DFT results

α-quartz SiO2 (P3221), B on Si's site next to Mg on Si's site, charge 0, spin 1/2, about C1 symmetry, nucleus: Si with 4 O at 1.59 to 1.72 Å, 2.43 Å from the atom with the most spin
functional: DD-PBE0 on HSE06 geometries
remark: the isotropic part lacks core polarization
isotropic ²⁹Si hyperfine coupling a: 12.6 MHz
axial ²⁹Si hyperfine coupling b (A∥ = a + 2b): -0.62 MHz

the reaction Ti(N(CH3)2)Cl* → TiCl* + N(CH3)2* on Al-terminated γ-TiAl(110)
functional: r2SCAN+rVV10//rev-vdW-DF2
remark: this method puts whole depositions too far uphill; the energy of spin polarization is rev-vdW-DF2's; the slab's lower magnetic state isn't used
reaction energy (each species adsorbed separately): 0.78 eV